Computed values

clean Cu(111) surface, tricarbonyl(trimethylenemethane)ruthenium adsorbed on a full inhibitor layer of pyridine (bound by pyridine → C5H4N* + ½ H2; 4.7 per nm²), 1.48 nm² cell, gas at 10 Pa / transition-state theory on rev-vdW-DF2//r2SCAN+rVV10 (remark: not checked against measurements; with estimated vibrations) / log10 of the equilibrium fractional coverage by the intact molecule at 250 °C, ignoring reactions -10.4
clean W(110) surface, MoCl5 adsorbed on a full inhibitor layer of benzenethiol (bound by PhSH → C6H5* + S* + ½ H2; 2.0 per nm²), 1.48 nm² cell, gas at 10 Pa / transition-state theory on rev-vdW-DF2//r2SCAN+rVV10 (remark: not checked against measurements; the inhibitors move aside, over an unknown barrier; with estimated vibrations) / log10 of the equilibrium fractional coverage by the intact molecule at 400 °C, ignoring reactions -1.5
a-SiO2 slab with 4.1 surface OH per nm², MoF6 adsorbed on a full inhibitor layer of trimethoxy(propyl)silane (bound by Si(nPr)(OMe)3 + H* → SiC5H13O2* + CH4O; 2.8 per nm²), 1.45 nm² cell, gas at 10 Pa / transition-state theory on optB88-vdW//r2SCAN+rVV10 (remark: not checked against measurements; one patch of a glass that a learned potential made; the slab has a lower form; with estimated vibrations) / log10 of the equilibrium fractional coverage by the intact molecule at 400 °C, ignoring reactions -9.4
a-Si3N4 slab terminated by NH2 (4.3 nm⁻²) and NH (4.3 nm⁻²), dicarbonyl(cyclopentadienyl)(ethyl)ruthenium adsorbed on a full inhibitor layer of acetylacetone (enol) (bound by Hacac + NH2* → C5H7O2* + NH3; 3.4 per nm²), 1.16 nm² cell, gas at 10 Pa / transition-state theory on HSE06-D3(BJ)//r2SCAN+rVV10 (remark: not checked against measurements; one patch of a glass that a learned potential made; the slab has a lower form; with estimated vibrations) / log10 of the equilibrium fractional coverage by the intact molecule at 250 °C, ignoring reactions -8.5
a-HfO2 slab with 6.7 surface OH per nm², MoO2Cl2 adsorbed on a full inhibitor layer of butanethiol (bound by BuSH + OH* → C4H9S* + H2O; 3.3 per nm²), 1.19 nm² cell, gas at 10 Pa / transition-state theory on r2SCAN+rVV10 (remark: not checked against measurements; one patch of a glass that a learned potential made; with estimated vibrations) / log10 of the equilibrium fractional coverage by the intact molecule at 400 °C, ignoring reactions -4.9
pristine (100) surface of TiN, bis(ethylcyclopentadienyl)ruthenium adsorbed on a full inhibitor layer of hexanethiol (bound by HexSH → C6H13S* + ½ H2; 5.6 per nm²), 1.78 nm² cell, gas at 10 Pa / transition-state theory on rev-vdW-DF2//r2SCAN+rVV10 (remark: not checked against measurements; its electronic state is in doubt; with estimated vibrations) / log10 of the equilibrium fractional coverage by the intact molecule at 250 °C, ignoring reactions -11.1
a-Al2O3 slab with 7.2 surface OH per nm², HfCl4 adsorbed on a full inhibitor layer of butylphosphonic acid (bound by BuPO3H2 + OH* → PC4H10O3* + H2O; 5.4 per nm²), 1.11 nm² cell, gas at 10 Pa / transition-state theory on rev-vdW-DF2//r2SCAN+rVV10 (remark: not checked against measurements; one patch of a glass that a learned potential made; the reference layer relaxed to a lower form; the slab has a lower form; with estimated vibrations) / log10 of the equilibrium fractional coverage by the intact molecule at 250 °C, ignoring reactions -10.0
clean Ru(0001) surface, (benzene)(1,3-cyclohexadiene)ruthenium adsorbed on a full inhibitor layer of aniline (bound by aniline → C6H6N* + ½ H2; 1.9 per nm²), less one molecule per cell,, 1.57 nm² cell, gas at 10 Pa / transition-state theory on optB88-vdW//r2SCAN+rVV10 (remark: not checked against measurements; with estimated vibrations) / log10 of the equilibrium fractional coverage by the intact molecule at 250 °C, ignoring reactions 0.0